First-principles data

hybrid DFT (HSE06) predicts that CuCaO$_2$ (C2/m, no. 12) has an average volume per atom of 11.8 Å³/atom.
DFT (r2SCAN) gives Al$_3$Au$_2$Si$_5$ (P2/c, no. 13) an average volume per atom of 19.2 Å³/atom.
DFT (r2SCAN) gives In$_3$C$_2$F (Pnma, no. 62) a density of 4.82 g/cm3, an energy relative to the most stable decomposition products of 593 meV atom⁻¹, an E$_{coh}$ of 3.92 eV per atom and a total density of states (TDOS) at E$_F$ of 0.05 per eV per atom.
DFT (r2SCAN) gives AgHf$_2$O$_6$B (Pbca, no. 61) a magnetic moment of 0.00 μB per atom.
DFT (r2SCAN) gives Ag$_2$WMg (P4/nmm, no. 129) an average volume per atom of 17.3 Å³/atom.
r2SCAN+U gives Mo$_3$Fe$_4$O$_{15}$ (R3, no. 146) a ΔH$_f$ of -1.72 eV per atom.
DFT (r2SCAN) predicts that Pt2CuGa (P4/mmm) has an average volume per atom of 14.0 Å³/atom.
r2SCAN+rVV10 gives NiZnLa$_2$S$_5$ (Pnma, no. 62) an average volume per atom of 20.5 Å³/atom.
DFT (r2SCAN) gives alpha-Mn$_2$GeO$_4$ a ΔH$_f$ of -1.90 eV per atom.
DFT (PBEsol) gives Hf$_2$BeO$_4$ (I4/mmm, no. 139) a ΔH$_f$ of -2.47 eV per atom.
r2SCAN+rVV10 predicts that Sc$_2$SiTe$_5$ (P$\bar{1}$, no. 2) (ISPIN = 1) has a density of 5.15 g/cm3 and an E$_{coh}$ of 4.15 eV per atom.
r2SCAN+U gives MoMn$_2$O$_5$ (I4$_1$/amd, no. 141) a max. AM spin splitting of 0.18 eV, an average AM spin splitting of 0.043 eV and a stabilization energy of the best altermagnetic state over the best non-altermagnetic state of 2.0 meV per magnetic atom.
DFT (r2SCAN) predicts that W$_3$Al$_2$N$_6$ (P6$_3$22, no. 182) has a magnetic moment of 0.00 μB per atom.
DFT (r2SCAN) predicts that Co$_7$H (R$\bar{3}$m, no. 166) has a modulus of rigidity of 105 GPa and a tensile modulus of 269 GPa.
hybrid DFT (HSE06) gives CaTcO3 (Pnma) a ΔH$_f$ of -2.29 eV per atom.
DFT (r2SCAN) gives MgFeC2 (P63/mmc) an average volume per atom of 10.3 Å³/atom.
DFT (r2SCAN) gives a (111)-oriented surface of PbGe$_2$O$_6$ (P2$_1$2$_1$2, no. 18) (remark: may be polar) an E$_{surf}$ of 1.18 J/m².
r2SCAN+Gutzwiller gives Fe$_5$Nb$_2$Hf$_3$Sb$_5$ (Imm2, no. 44) a quasiparticle mass renormalisation m*/m$_{DFT}$ within the Gutzwiller approximation (GA) of 1.16 and an RMS local magnetic moment along one axis on the most magnetic site (Gutzwiller approximation) of 1.62 Bohr magnetons.
hybrid DFT (HSE06) gives TiCu$_2$Cs$_2$Te$_4$ (C222, no. 21) a calculated VBM–CBM gap of 1.62 eV.
DFT (r2SCAN) gives ordered Ba$_{0.5}$Ca$_{0.5}$SnGe (P$\bar{3}$m1, no. 164) a ΔH$_f$ of -0.56 eV per atom.
DFT (r2SCAN) gives Co$_2$MgGe$_2$ (I4/mmm, no. 139) a bulk modulus of 127 GPa.
DFT (r2SCAN) gives PdFeSb$_4$ (P2$_1$2$_1$2, no. 18) a bulk modulus of 85 GPa.
r2SCAN+rVV10 gives SrAs$_2$O$_6$ (P6$_3$/mcm, no. 193) a bulk modulus of 129 GPa.
hybrid DFT (HSE06) gives NiMgBO$_4$ (Pnma, no. 62) a calculated direct band gap of 2.32 eV, a density of 4.24 g/cm3 and an energy relative to the most stable decomposition products of 7 meV atom⁻¹.
DFT (r2SCAN) predicts that RuCu$_3$O$_5$ (P4/nmm, no. 129) has a maximum local magnetic moment of 1.17 Bohr magnetons, a magnetization of 0.00 T and a FM stabilisation energy against the most favourable competing order of -26 meV per magnetic atom.
r2SCAN+rVV10 gives the (11-22) surface of Tl6Se2S (P31m) an E$_{surf}$ of 0.36 J/m².
r2SCAN+rVV10 predicts that Ru$_2$P$_2$Se (C2/m, no. 12) has an average volume per atom of 15.5 Å³/atom.
r2SCAN+rVV10 gives Nb$_2$OS$_2$ (I4/mmm, no. 139) a maximum local magnetic moment of 0.48 Bohr magnetons, a magnetization of 0.00 T, an absolute value of the spin polarization at E$_F$ of 0.00 % and a FM stabilisation energy against the most favourable competing order of -31 meV per magnetic atom.
r2SCAN+U predicts that Ta$_9$Os$_7$Cu$_2$Li$_{14}$O$_{48}$ (R3, no. 146) has a density of 7.90 g/cm3 and an energy relative to the most stable decomposition products of 37 meV atom⁻¹.
DD-r2SCANH with spin-orbit coupling predicts that Bi$_2$O$_3$ (R3, no. 146) has a calculated VBM–CBM gap of 3.54 eV. Measurements on Bi2O3 (α, monoclinic, P21/c) find a band gap of 2.85 eV.
derived from G0W0@HSE06 gives Cd$_4$Na$_3$SbS$_8$ (P$\bar{4}$3m, no. 215) (start: HSE06) a ΔE$_g$ (G₀W₀ − HSE06) of 0.68 eV.
r2SCAN+U+rVV10 predicts that TiPb$_3$O$_4$ (P4/ncc, no. 130) has an average volume per atom of 19.1 Å³/atom.